Q: What does HSE06 give for Gd2Ge2O7 (C2/m)?
A: The calculated band gap is 5.75 eV.

Q: What does HSE06 give for Tl2GeBr2F2 (I4/mmm)?
A: The calculated band gap is 3.16 eV.

Task: estimate the HSE06 result for NaPb2NpO6 (P21/c).
Answer: calculated band gap 2.44 eV

Q: What does HSE06 give for La2TlCl7 (C2/m)?
A: The calculated band gap is 5.60 eV.